## GaAs (F-43m), Sn on As's site at the extrinsic stacking fault on (111), charge -1, relative to its site in the bulk on the polar fault's lower-energy side
HSE06 on r²SCAN geometries (VASP) results
remark: not checked against measurements; uncertain by about 0.005 eV from the potential step across the fault
site energy at 1.2 Å from the fault center toward the cation face (cubic stacking): 0.004 eV
relative energy of the site in a hexagonally stacked layer 2.0 Å from the fault centre towards the anion-terminated face: -0.009 eV

## gas-phase EI fragmentation VO2(OH) + e⁻ → [VO(OH)]⁺ + O + 2e⁻
r²SCAN-D4//ωB97X-D3(BJ) results
remark: not checked against measurements; an electronic state is unsure
thermodynamic threshold energy at 0 K: 14.03 eV

## cubic Si (Fd-3m), As replacing Si at the coherent twin interface with (111) twin plane, defect charge 0, associated charge carrier included, high-doping limit
r²SCAN (VASP) results
net atomic charge of As from Bader analysis, site nearest the fault plane: -1.1 e
d_min(As–Si) at the site closest to the fault plane: 2.425 Å
As off-site displacement (site nearest the fault plane): 0.00 Å
Q_Bader(As), far from the fault: -1.1 e
minimum As–Si distance far from the fault plane: 2.425 Å
off-center displacement of As far from the fault: 0.00 Å

## monoclinic InGaZnO4 (P2/m), Vac_{Zn}–H_{i}, Cs-symmetry configuration with q = -1, row-wise Ga–Zn order
HSE06 at r²SCAN's lattice results
bond length r(H–O) in the defect centre: 0.975 Å
H···O distance from the defect H atom to the nearest acceptor it points toward: 2.352 Å

## bare Ru(0001) surface, reaction Ta(NMe2)5 → C10H29N5Ta* + H* (by C-H scission; Ta(NMe2)5 = pentakis(dimethylamido)tantalum), surface cell area 1.01 nm², p = 10 Pa
transition-state theory on r²SCAN+rVV10 results
remark: this method missed its lab check on sticking probabilities; with estimated vibrations
Arrhenius Ea of the reaction from the adsorbed state at 250 °C: 0.14 eV
log10(A / s⁻¹) for the reaction from the adsorbed state at 250 °C: 13.1
log10(k/s⁻¹) from the adsorbed state at 250 °C: 11.7
lg(k_rev/s⁻¹), T = 250 °C: 2.4
log10 of the reactive uptake coefficient at 250 °C: 0.0

## hydroxylated α-Al2O3(0001) (15.3 bridging OH/nm²), ordered monolayer of the aminosilane C16H21NSi (O-H* + R-SiMe2(NMe2) → O-SiMe2R* + HNMe2, R = biphenyl-4-yl), grafting density 2.56 molecules/nm², 2 per simulation cell
r²SCAN+rVV10 on rev-vdW-DF2 geometries results
remark: not checked against measurements
energy change per molecule on reaction of the gas with the uncoated surface (negative if energy is released): -0.76 eV

## clean TiN(100) vs. amorphous Si3N4 (4.3 NH2/nm², 4.3 NH/nm²), initial uptake of tricarbonyl(trimethylenemethane)ruthenium after the inhibitor butanethiol (100 Pa; a full layer wherever it stays), p_precursor = 10 Pa
transition-state theory on r²SCAN+rVV10 (no better than guessing on published processes) results
remark: this method missed its lab check on sticking probabilities; first steps on ideal surfaces, not a film's selectivity; one patch of a glass that a learned potential made; the limits are for a further step that takes 1 s or no time; the slab has a lower form; this approach missed its lab check on selectivity; uptake on TiN(100) may be too low
lower limit of log10 of the uptake rate on TiN(100) over that on Si3N4 at 150 °C: -53.6
lower limit of log10 of the uptake rate on TiN(100) over that on Si3N4 at 250 °C: -43.7
lower limit of log10 of the uptake rate on TiN(100) over that on Si3N4 at 350 °C: -37.0
upper limit of log10 of the uptake rate on TiN(100) over that on Si3N4 at 150 °C: -49.6
upper limit of log10 of the uptake rate on TiN(100) over that on Si3N4 at 250 °C: -38.7
upper limit of log10 of the uptake rate on TiN(100) over that on Si3N4 at 350 °C: -32.9

## neutral Cr atom interacting with a neutral Zr atom in vacuum, lowest electronic state found, relative to the separated-atom limit
scalar-relativistic MP2 results
remark: not checked against measurements
energy relative to the separated atoms at R = 0.35 Å: 4393.5 eV
energy relative to the separated atoms at R = 0.4 Å: 3035.8 eV
energy relative to the separated atoms at R = 0.45 Å: 2178.2 eV
energy relative to the separated atoms at R = 0.5 Å: 1597.3 eV
energy relative to the separated atoms at R = 0.6 Å: 901.5 eV
energy relative to the separated atoms at R = 0.7 Å: 524.0 eV

## NMe3 adsorbed on amorphous SiO2 with 4.1 Si-CH3 per nm², molecularly adsorbed at 0.69 per nm²
r²SCAN+rVV10 results
remark: one small patch, and a learned potential made the glass
slab deformation energy: 0.03 eV
adsorbate deformation energy: 0.00 eV
interaction energy of the deformed adsorbate and surface: -0.55 eV
nonlocal correlation contribution to the adsorption energy (dispersion): -0.34 eV

## tetragonal Ta4N3 (I4/mmm), ruthenium diffusing by the vacancy mechanism, atomically ordered alloy, impurity substituting for tantalum and paired with a vacant tantalum site
HSE06 on r²SCAN geometries results
remark: not checked against measurements; a hybrid on so coarse a k-mesh is unreliable in a metal; activation energies built on it missed their lab check
barrier to migration parallel to the (001) plane: 3.95 eV

## monoclinic Hf0.5Zr0.5O2 (P21/c) alloyed with Si at 9.38% of the metal sites, zero pressure, one Zr15Hf14Si3O64 SQS
r²SCAN+rVV10 results
remark: the monoclinic phase is strongly distorted
β: 98.3 degrees
cell volume divided by the number of cation sites: 34.17 Å3

## loss of one H atom from adsorbed CH3CHCH3 to the surface, forming CH3CHCH2* and H*, on Si-terminated TiSi2 (C54) (111)
harmonic transition-state theory on rev-vdW-DF2 results
remark: this method missed its lab check on barriers
log10 of the rate constant of the forward reaction in s⁻¹ at 200 °C: -0.5
log10 of the rate constant of the forward reaction in s⁻¹ at 300 °C: 1.8
log10 of the rate constant of the forward reaction in s⁻¹ at 400 °C: 3.4
log10 of the reverse rate coefficient in s⁻¹ per surface site at 300 °C, for unit coverages of the reacting species: 5.2